First-principles data

Sc4AsTe3 [P63/mmc] was studied in r2SCAN+rVV10, where its bulk modulus K equals 76 GPa.